First-principles data

carbon at the symmetric [001] tilt boundary Σ13 (510) of bcc molybdenum, solute coverage of 1.32 nm⁻²
functional: PBEsol
remark: the same calculation in r2SCAN missed its lab check
segregation energy at the most stable site, relative to the most stable site in bulk Mo (negative = bound): -2.66 eV